Crystal; Symmetry; Case; Method; Adsorption energy of CO by r2SCAN [eV]
HfTaGaC(0001) slab; P-3m1, No. 164; -; r2SCAN; -3.188
Rh3B(100) slab; Cmcm, No. 63; slab: large; r2SCAN; -2.14
RuAl2(001) slab; I4/mmm, No. 139; slab: large; r2SCAN; -1.443
L12 Pt3In; Pm-3m; (111) surface; r2SCAN; -2.057